Computed values

La3Mg4Sb5O21 (No. 5) by HSE06 → calculated band gap 3.24 eV
N3Cl (Cmc21) by HSE06+D3 → calculated least direct gap 3.89 eV, density 1.77 g/cm³, energy above competing phases 832 meV/atom
Ba2WPN5 (R3m) by r2SCAN → calculated band gap 2.50 eV
Ag5SbPON (No. 1) by r2SCAN+rVV10 → density 7.62 g/cm³, energy above competing phases 77 meV/atom, cohesive energy 3.68 eV/atom, states at Fermi level 0.19 per eV per atom